Crystal	Space group	Theory	Remark	Calculated bandgap [eV]
TiV₂CrN₄ (titanium vanadium chromium nitride)	P2/m, #10	r²SCAN	doubtful	0.0